- the gas-phase dissociation SiF3(NCO) → SiF3 + NCO: PBE0-D3(BJ)//ωB97X-D3(BJ) (remark: not checked against measurements) bond dissociation energy at 0 K 5.36 eV
- cleavage of the Si–C bond in Si(CH3)2(OH)-CH3, a molecular model of low-k organosilicate glass, by the OH⁻ ion in water, 3 additional explicit water molecules, 1 M etchant, direct pathway without adduct formation: DLPNO-CCSD(T)/CBS//B3LYP-D4 plus ωB97M-V/SMD solvation (remark: this method missed its lab check; B3LYP-D4 and ωB97M-V disagree, so the saddle may be misplaced) Gibbs energy barrier at 25 °C (largest rise from the reactants or any minimum reached first) 145.5 kJ/mol, log10 of the Eyring rate per bond in s⁻¹ (25 °C, 1 mol/L of etchant) -12.7
- Si substituting for Mo at the Σ5 (310)[001] symmetric tilt grain boundary in bcc Mo, one Si atom per 0.31 nm² of boundary, pulled along its normal at 0 K with the lateral lattice held, 52-site bicrystal 5.2 Å across at its narrowest with boundaries 13 Å apart, strain counted from the clean bicrystal's length, tension positive: RPBE (remark: not fully relaxed) normal stress (at 11.25% strain) 17.6 GPa, normal stress (at 12% strain) 16.6 GPa
- monoclinic (P21/c) HfO2 with La on 6.25% of the cation sites, Gd on 6.25% of the cation sites and compensating vacancies on 3.12% of the O sites, stress-free, one quasi-random Hf28La2Gd2O62 cell: DFT (LDA) (remark: not checked against measurements) mean optical permittivity 4.93
- a-HfO2 with a surface OH coverage of 6.7 per nm², reaction O-H* + Ru(EtCp)2 → O-Ru(EtCp)* + EtCpH (Ru(EtCp)2 = bis(ethylcyclopentadienyl)ruthenium) at a full inhibitor layer of butanethiol (bound by BuSH + OH* → C4H9S* + H2O; 3.3 per nm²), less one molecule per cell,, A = 1.19 nm², P = 10 Pa: transition-state theory on ωB97M-V//r2SCAN+rVV10 (remark: not checked against measurements; one patch of a glass that a learned potential made; with estimated vibrations) Arrhenius activation energy of desorption of the gaseous product (250 °C) 1.47 eV, log10 of the rate constant of desorption of the gaseous product in s⁻¹ (250 °C) 4.5
- a-SiO2 with a surface OH coverage of 4.1 per nm², reaction O-[C4H12NSi]* + Ru(EtCp)(dmpd) → O-Ru(EtCp)* + [C4H12NSi]dmpd (Ru(EtCp)(dmpd) = (2,4-dimethylpentadienyl)(ethylcyclopentadienyl)ruthenium) at a full inhibitor layer of bis(dimethylamino)dimethylsilane (bound by SiMe2(NMe2)2 + H* → SiC4H12N* + C2H7N; 2.1 per nm²), A = 1.45 nm², P = 10 Pa: transition-state theory on rev-vdW-DF2//r2SCAN+rVV10 (remark: not checked against measurements; from a constrained structure, not a true saddle; one patch of a glass that a learned potential made; the slab has a lower form; with estimated vibrations) log10 of the rate constant of the reaction from the adsorbed state in s⁻¹ (250 °C) -25.6
- amorphous InGaZnO4 surface at a coverage of 6.9 OH per nm², F atom (in F6Mo; bonded to Mo; one of 3 alike) of reacted MoF6 (turned into F6MoO (with O from the slab, on In and Zn)), θ = 0.86 nm⁻²: r2SCAN ΔSCF on r2SCAN+rVV10 geometries (remark: not checked against measurements; one small patch, and a learned potential made the glass; the surface is metastable, as it has a lower form; other products may be lower; less sure, as electrons probably drifted into a level that the hole pulls down) core-level F 1s binding-energy shift (relative to F bonded to Mo in gaseous MoF6) -3.26 eV, final-state (screening) part of the F 1s shift (relative to F bonded to Mo in gaseous MoF6) -1.12 eV
- gas-phase reaction Cd(NEtMe)2 → Cd(NEtMe) + NEtMe: a collision-limit estimate on r2SCAN-D4//PBE0-D3(BJ) (remark: not checked against measurements) log10 of an upper bound on the high-pressure rate constant in s⁻¹ (200 °C) -0.5, log10 of an upper bound on the high-pressure rate constant in s⁻¹ (300 °C) 3.2, log10 of an upper bound on the high-pressure rate constant in s⁻¹ (400 °C) 5.8
- Zr-doped rutile TiO2 (1 Zr replacing Ti in 8 formula units), pseudomorphic (101) film on RuO2, P-1 phase, ideal rutile frame: r2SCAN+rVV10 (remark: not checked against measurements; for one orientation of the dopants) lattice constant a 4.628 Å, lattice constant b 4.466 Å, lattice constant c 3.008 Å, volume per formula unit 31.07 Å³, largest deviation of a cell angle from 90° 1.8 degrees
- the reaction HN(CH3)2* → N(CH3)2* + H* on Si-terminated tetragonal MoSi2(112) precovered with 14.5 Si per nm², 1.24 nm² cell: r2SCAN+rVV10//rev-vdW-DF2 (remark: the same calculation in rev-vdW-DF2 missed its lab check on clean surfaces' barriers; the surface itself rearranges; the layer rearranges into a higher form than its reference, and a lower one may exist; the layer is metastable) activation barrier from the adsorbed reactant 0.75 eV
- Sr–Hg pair (neutral atoms, isolated), lowest-energy state found, zero impact parameter, as a function of c.m. collision energy: scalar-relativistic ωB97M-V (remark: not checked against measurements) distance of closest approach (at 1000 eV) 0.724 Å, distance of closest approach (at 3000 eV) 0.526 Å
- amorphous Ga-Zn mixed oxide with a molar Ga-to-Zn ratio of 1:2, O atom (bonded to 1 Ga and 2 Zn at 1.83 to 2.02 Å), quenched, defect-free, sample ID 1: DFT (r2SCAN) (remark: such values missed their lab check; a learned potential made the glass) quadrupole coupling C_Q of ¹⁷O 4.88 MHz, field-gradient asymmetry η 0.22
- otherwise clean Si(001)-2×1 with one Ge atom in the nearest like top site not bonded to the site, reaction SiH2Cl* → SiH2* + Cl* (decomposition of an adsorbed fragment; the group's Cl moves to a surface Si atom that is three or more bonds from its site, and its Si atom bonds to a surface Si atom that is two bonds from its site) at the two atoms of one dimer (Si-SiH2Cl and Si-Cl), surface cell area 2.36 nm²: HSE06-D3(BJ)//r2SCAN+rVV10 (remark: r2SCAN+rVV10 missed its lab check on barriers; the path was followed in a higher electronic state) activation barrier 0.77 eV, reverse barrier 1.37 eV
- loss of O⁻ from Mo(O)H2 on gas-phase electron attachment to leave neutral MoH2: PBE0-D3(BJ)//ωB97X-D3(BJ) (remark: not checked against measurements) thermochemical threshold energy at 0 K 4.80 eV
- an isolated pair of neutral Li and K atoms, lowest electronic state found, spin-unrestricted: scalar-relativistic r2SCAN expectation value of S² (1.2 Å apart) 0.00, expectation value of S² (1.3 Å apart) 0.00, expectation value of S² (1.4 Å apart) 0.00, expectation value of S² (1.5 Å apart) 0.00, expectation value of S² (1.6 Å apart) 0.00, expectation value of S² (1.8 Å apart) 0.01
- Σ3 (111)[1-10] symmetric tilt grain boundary in bcc W, bicrystal model of 30 sites under tension normal to the boundary plane, in-plane strain held at zero, 0 K, min. width 4.5 Å, boundary-to-boundary distance 14 Å, 450 eV basis cutoff: DFT (r2SCAN) mean lateral stress (at the highest normal stress, tension positive) 30.1 GPa, shear stress on the boundary plane (at the highest normal stress) 0.0 GPa
- clean Rh(111) surface, O atom (in C2CoNO3; bonded to C; one of 2 alike) of reacted Co(CO)3(NO) (split into C2CoNO3 (on Rh) and CO (on Rh)), θ = 1.01 nm⁻²: PBEsol ΔSCF on r2SCAN+rVV10 geometries (remark: its lab check passed, but had no case like this; other products may be lower) core-level O 1s binding energy (from the Fermi level, calibrated to one measured line) 531.17 eV
- Si substituting for Sc at the Σ5 (310)[001] symmetric tilt grain boundary in L1_2-Al3Sc, Sc substitutional site, 3.1 Å off the boundary plane, 1 solute/1.06 nm²: DFT (r2SCAN) (remark: not checked against measurements) segregation energy from a substitutional site in bulk Al3Sc (negative if bound) -0.70 eV
- anatase TiO2 with 1 In for Ti and 1 V for Ti in 8 formula units, lowest arrangement found, stress-free, space group Cmm2, the ideal anatase cell's axes a ≤ b: PBEsol on r2SCAN+rVV10 geometries (remark: not checked against measurements) mean Born effective charge of V along a 4.48 e, mean Born effective charge of V along b 6.28 e, mean Born effective charge of V along c 4.96 e, mean Born effective charge of O along a -3.17 e, mean Born effective charge of O along b -2.98 e, mean Born effective charge of O along c -2.51 e
- reaction CH3C(O)OOH + SiH2(GeH3)2 → CH3COOH + SiH2(GeH3)(OGeH3) in aqueous solution, 1 mol dm⁻³ in pure water, undissociated forms, no explicit solvent: PBE0-D3(BJ)/SMD//B3LYP-D4 (remark: checked against only a few measurements) Gibbs energy of reaction at 25 °C -397.6 kJ/mol
- amorphous 5:1:3 indium-gallium-zinc oxide, O atom (bonded to 2 In and 2 Zn; to 3 In and 2 Zn without the defect; 3.66 Å from the defect) at interstitial H (charge -1; as a hydroxyl; nearest metals Ga at 2.4 Å, Ga at 2.6 Å, Zn at 2.6 Å, In at 2.7 Å and In at 2.8 Å): LAK on r2SCAN geometries (remark: such values missed their lab check; a learned potential made the glass; it may ionize in a larger cell; metals trap two of the electrons, and in HSE06 such forms are almost never as stable as charge +1; includes a lasting rearrangement of the glass; the sign means little, as η is near 1) quadrupole coupling C_Q of ¹⁷O 1.79 MHz
- 4H-silicon carbide, interstitial O atom neighboring a Ga dopant on a Si site, 4H polytype, charge +1, Cs symmetry, local vibrational mode: the 3rd highest of 3, mainly a stretch of Si-O, in a phonon gap: DFT (r2SCAN) (remark: its lab check passed, but had no case like this) harmonic wavenumber 704 cm-1, harmonic wavenumber (¹⁸O in place of ¹⁶O at the defect's O) 693 cm-1, harmonic wavenumber (³⁰Si in place of ²⁸Si at a Si 1.69 Å from the defect's O) 699 cm-1
- β-Si3N4(0001) with 6.0 NH2 and 6.0 NH per nm², after adsorbing 1.3 HF per nm², 1.50 nm² cell: RPBE//r2SCAN+rVV10 shift of the vacuum level from the unmodified surface (against the potential deep in the slab) 0.44 eV
- tetragonal P42/nmc ZrO2 with La substituting 6.25% of the cation sites and charge-compensating vacancies on 1.56% of the O sites, on a (111) polar-phase template at 0% epitaxial strain, in its own energetically favored orientation, one Zr30La2O63 quasirandom configuration: DFT (r2SCAN) (remark: the same calculation in r2SCAN+rVV10 missed its lab check) mean static permittivity (at fixed strain) 51.2, static permittivity normal to the film (at fixed strain, with its fourfold axis at about 55° to the film's normal) 48.7, lowest principal static permittivity (at fixed strain) 20.7, middle principal static permittivity (at fixed strain) 60.5, highest principal static permittivity (at fixed strain) 72.4